the Cl_O defect in a-In-Ga-Zn-O with a cation ratio of In:Ga:Zn = 2:3:1 was studied in DD-PBE0 (remark: a learned potential made the glass; not checked against measurements; the sites that gave a value needn't be typical), where its σ(ΔE$_{rxn}$) over sites for filling V_O from ½Cl$_2$ (q = +2 → +1, E$_F$ = E$_C$) equals 0.51 eV.